DFT results

Q: What does r²SCAN+D3(BJ) give for ZnAl$_2$SnO$_6$ (space group No. 164) (on the lattice of CdAl2SnO6)?
A: The mean nearest-neighbour distance is 1.893 angstrom and the average distance from the Zn site to its 6 nearest neighbors is 2.124 angstrom.

Q: What does DFT-LDA give for Sn$_2$PbSiO$_8$ (space group No. 12)?
A: The electron effective mass is 0.20 m0.

Q: What does DFT (PBEsol) give for Cu$_2$ZnSiSSe$_3$ (space group No. 8) (+0.8% biaxial strain in the (001) plane)?
A: The lowest zone-center optical phonon frequency (negative if imaginary) is 64.15 1/cm.

Q: What does HSE03+SOC give for V2Se (space group P4/nmm) (on the lattice of V2Te)?
A: The DOS within ~0.2 eV of E$_F$ is 0.688 states/eV per atom.

Q: What does r2SCAN meta-GGA give for SbAlPAs (space group No. 160)?
A: The lowest zone-center optical phonon frequency (negative if imaginary) is -32.63 1/cm.

Q: What does r2SCAN meta-GGA give for hexagonal Mn3Ge (space group P63/mmc) (+2.4% biaxial strain in the (0001) plane) (remark: without LO-TO splitting)?
A: The top zone-centre optical mode is 256 1/cm.

Q: What does SevenNet-0 (machine-learned potential) give for Sr$_2$GaO$_4$ (space group No. 139) (remark: without LO-TO splitting)?
A: The top zone-centre optical mode is 541 1/cm.

Task: estimate the DFT (PBEsol) result for MgGa$_2$Te$_3$Se (space group No. 1).
Answer: polycrystalline transverse sound velocity 1.799 km/s and θ$_D$ from the mean sound velocity 192.2 K

Q: What does r2SCAN meta-GGA give for In7NP6 (space group R3m)?
A: The lowest zone-center optical phonon frequency (negative if imaginary) is 30.52 1/cm.

Task: estimate the PET-OMat-S (machine-learned potential) result for Mg$_2$ScZrAu$_2$Cu$_2$ (space group No. 115).
Answer: E$_{form}$ -0.45 eV/atom

Q: What does r2SCAN meta-GGA give for Ca2Ag2SeTeF2 (space group P4mm) (remark: without LO-TO splitting)?
A: The top zone-centre optical mode is 294 1/cm.

Task: estimate the r2SCAN meta-GGA result for Mg$_3$CdHg$_2$Se$_2$Te$_4$ (space group No. 1).
Answer: E$_{form}$ -0.77 eV/atom

Task: estimate the r2SCAN meta-GGA result for InAu$_2$Sb (space group No. 6) (-0.75% uniaxial strain along [010]).
Answer: computed E$_{gap}$ 0.00 eV

Task: estimate the DD-r²SCANH result for SrCaNCl (space group R-3m).
Answer: computed lowest direct band-gap energy E$_{dir}$ 4.054 eV

Task: estimate the HSE06 hybrid DFT result for SrAlGaPo$_4$ (space group No. 23).
Answer: cell volume per atom 35.9 Å³/atom

Task: estimate the DFT (PBEsol) result for VGe (space group No. 198).
Answer: cell volume per atom 14.0 Å³/atom

Task: estimate the vdW-DF-C09 result for Sr$_2$Ag$_2$AsPO$_8$ (space group No. 38) (+2% uniaxial strain along [010], other dimensions held).
Answer: computed lowest direct band-gap energy E$_{dir}$ 2.326 eV

Q: What does r²SCAN+D3(BJ)-ATM give for Bi4PdRh (space group P2/m)?
A: The computed E$_{gap}$ is 0.00 eV.

Task: estimate the GAM result for CsRbHOCl (space group No. 1).
Answer: electron effective mass 0.44 m0

Task: estimate the evGW@r²SCAN result for CsRbGe2F6 (space group Pm).
Answer: computed E$_{gap}$ 7.30 eV

Task: estimate the r²SCAN+D3(BJ) result for Zr$_2$SnS$_2$Se$_4$ (space group No. 156) (+1.2% uniaxial strain along [11-20]).
Answer: lowest zone-center optical phonon frequency (negative if imaginary) 21.06 1/cm

Task: estimate the r2SCAN meta-GGA result for MnNi$_4$ (space group No. 71).
Answer: computed E$_{gap}$ 0.00 eV

Task: estimate the r2SCAN meta-GGA result for Cs$_2$AgAs (space group No. 63).
Answer: ε(0) 11.6

Q: What does SevenNet-0 (machine-learned potential) give for CrRh4 (space group I4/m) (+0.5% uniaxial strain along [100])?
A: The cell volume per atom is 13.8 Å³/atom.

Task: estimate the r2SCAN meta-GGA result for Sr$_2$AgAuO$_4$ (space group No. 12).
Answer: hole conductivity effective mass (directional harmonic mean) 0.820 m0, Voigt–Reuss–Hill shear modulus 33.58 GPa, polycrystalline Young's modulus (Hill) 89.90 GPa, polycrystalline Poisson's ratio ν (Hill average) 0.338 and v$_L$ (polycrystal) 4.361 km/s

Task: estimate the r2SCAN meta-GGA result for CdGaSn$_2$ (space group No. 123) (remark: doubtful).
Answer: DOS within ~0.2 eV of E$_F$ 0.448 states/eV per atom and mean magnitude of the group velocity on the Fermi surface 11.15 10⁵ m/s

Q: What does DFT-LDA give for Zr$_2$SiGeTeSe (space group No. 25) (remark: doubtful: it includes the strain energy of another functional's geometry)?
A: The mixing energy relative to Zr$_2$Si$_2$TeSe and Zr$_2$Ge$_2$TeSe in the P4mm structure is 5.017 meV/atom.

Q: What does PBEsol+DMFT give for VMnF$_6$ (space group No. 148) (remark: not the ground state)?
A: The largest screened d-shell local moment in the paramagnetic phase is 4.891 Bohr magnetons and the largest unscreened (instantaneous) d-shell local moment is 4.902 Bohr magnetons.

Q: What does HSE06 hybrid DFT give for LiAgGa$_2$Te$_4$ (space group No. 82) (+3.6% uniaxial strain along [110])?
A: The length of lattice vector c is 11.73 angstrom, the density is 5.155 g/cm3, the mean nearest-neighbour distance is 2.673 angstrom, the shortest Li–X distance (X in the first shell) is 2.767 angstrom, the distance from Li to its farthest first-shell neighbor is 2.802 angstrom and the average strain perpendicular to the loading direction is -1.092 %.

Q: What does DFT-LDA give for Mn$_2$AlGe (space group No. 107) (+2% uniaxial strain along [110]) (remark: doubtful: the average over energy may be far from the value at the Fermi level itself, and can even change the other way)?
A: The DOS within ~0.2 eV of E$_F$ is 0.635 states/eV per atom.

Q: What does r2SCAN meta-GGA give for Zn$_2$SSe (space group No. 115)?
A: The cell volume per atom is 21.1 Å³/atom.

Task: estimate the DFT-LDA result for Ca$_2$CdTe$_3$ (space group No. 164).
Answer: hole conductivity effective mass (directional harmonic mean) 0.347 m0, Voigt–Reuss–Hill shear modulus 25.92 GPa, polycrystalline Young's modulus (Hill) 66.35 GPa, single-crystal elastic constant C11 84.50 GPa and single-crystal elastic constant C12 31.82 GPa